DFT results

Crystal, Space group, Theory, Result
Pt₄PdMn₃, Cmmm, r2SCAN meta-GGA, E_form -0.63 eV per atom
TiPbLi₂O₄, Pmn2₁, HSE06 hybrid DFT, computed bandgap 4.47 eV
In₃Au₄AgBa₂, P4̄m2, r2SCAN meta-GGA, unscreened Drude plasma energy 4.45 eV; smallest principal Drude plasma energy ħω_p 3.69 eV; first (lowest) plasmon energy 7.87 eV; plasmonic FOM (−Re ε/Im ε) at 633 nm 0.66; solar absorptance at zero transmittance 33 %; visible light transmission (VLT) through a 10 nm film 33 %
thallium antimonide (TlSb), C2/m, r2SCAN+rVV10, Fermi-level density of states 0.30 per eV per atom
Ni₃Zr₂, Cmce, r2SCAN meta-GGA, average net Bader charge per Zr atom 1.44 e; average net Bader charge per Ni atom -0.96 e
CuY₂O₄, Cmce, r2SCAN meta-GGA, average Bader volume per Y atom 12.2 Å³; average Bader volume per Cu atom 11.8 Å³; average Bader volume per O atom 12.8 Å³
Y3Ag2Al9, Immm, r2SCAN meta-GGA, Fermi-level density of states 0.28 per eV per atom
ordered Rb₁.₅Na₀.₅ThS₃, C2/m, r2SCAN+rVV10, principal EFG component Vzz at the Na site 0.36 ×10²¹ V/m²; ηQ(Na) 0.39; abs(CQ) for Na 0.913 MHz; highest ν_NQR(Na) 0.468 MHz; principal EFG component Vzz at the Th site 10.7 ×10²¹ V/m²; ηQ(Th) 0.11
PuLi₂Cs₂O₆, R3̄m, r2SCAN shifted to the HSE06 gap + spin-orbit coupling, long-wavelength refractive index 1.94; electronic dielectric constant 3.75; refractive index at a wavelength of 589 nm 2.06; double refraction at long wavelengths 0.012; birefringence at a wavelength of 589 nm 0.007; photon energy at which the direct absorption coefficient reaches 1 μm⁻¹ 2.27 eV
NbCr4Al, F-43m, r2SCAN meta-GGA, Drude plasma frequency 3.87 eV; RMS Fermi velocity 4.17 ×10⁵ m/s; ρλ 15.0 ×10⁻¹⁶ Ω m²
Au₃RhNb₁₂, Pmmm, r2SCAN meta-GGA, E_form -0.18 eV per atom
AlZn₆AgBa₂, C2/m, r2SCAN meta-GGA, unscreened Drude plasma energy 3.19 eV; smallest principal Drude plasma energy ħω_p 2.47 eV; first (lowest) plasmon energy 10.22 eV; plasmonic FOM (−Re ε/Im ε) at 633 nm 0.78; solar absorptance at zero transmittance 35 %; visible light transmission (VLT) through a 10 nm film 29 %